Computed values

Q: What does DFT-PBE give for Al2AsGa2P3 [Amm2] (-2.4% strain applied along the [010] axis)?
A: The strain energy E_s is 5.033 meV/atom and the σ (uniaxial, tension positive) is -3.091 GPa.

Task: estimate the PET-MAD-S 1.6 (machine-learned potential) result for Hf4TiC2N3 [R3m] (+1.5% uniaxial strain along [0001]).
Answer: strain energy E_s 2.740 meV/atom and σ (uniaxial, tension positive) 5.124 GPa

Task: estimate the DFT-PBE result for GeNi2Si3Ti2 [Pm] (ε_biax = +2% in the (001) plane).
Answer: longest center-to-vertex distance in the Ti coordination polyhedron 3.118 Å and perpendicular strain ε_⊥ along the (001) normal -1.748 %

Q: What does DFT-PBE give for PbCaO2 [P-6m2]?
A: The atomic volume is 16.1 Å^3/atom.